Computed values

Within HSE06-D3(BJ)//r2SCAN+rVV10, the etch step (*O)SiF3 + H(g) → *OH + SiF3(g) (H• breaking the last Si-O back bond, from the O side; once the site has reacted with 2 HF) on α-cristobalite SiO2(101) slab terminated with F at an areal density of 4.9 nm⁻² (1.63 nm² cell) (remark: not checked against measurements) is found to have an E_ads of the reactant (negative if bound) of -0.02 eV, a reaction energy from separated reactants to separated products of 0.96 eV, a reaction energy ΔE at the most favourable site found (isolated reactants to isolated products) of 0.83 eV and a ΔE (separated reactants → adsorbed products) of 0.44 eV.
Within r2SCAN+rVV10, the reaction B2H6(g) → BH3* + BH3(g) (dissociative adsorption) at two bonded surface atoms (bare Si and bare Si) on H-terminated Si(110) except at the reaction site (1.25 nm² cell) (remark: not checked against measurements) is found to have a reactant adsorption energy (negative if bound) of -0.34 eV and a reaction energy from separated reactants to separated products of 0.20 eV.
The etch step (*Si)SiF3 + HF(g) → *SiH + SiF4(g) (HF breaking the last Si-Si back bond; once the site has reacted with 2 F2) on Si0.5Ge0.5(100)-(2×1), with one F on each dimer atom (at a site where one Si atom starts bonded to F at 1.56, F at 1.59, F at 1.60, Si at 2.34 Å, 1.22 nm² cell) was studied in RPBE//r2SCAN+rVV10 (remark: not checked against measurements; one random arrangement of the alloy), where its reactant adsorption energy before reaction (negative means binding) equals 0.02 eV and its reaction energy from the separated reactants to the separated products equals -1.99 eV.